Task: estimate the HSE06 result for trigonal SnVMoS6 (space group P3m1) (1 GPa).
Answer: theoretical band gap 0.00 eV

Q: What does DD-r2SCANH give for K2ZrTiO6 (space group Cm) (+1.6% uniaxial strain along [100], other dimensions held)?
A: The theoretical band gap is 4.85 eV.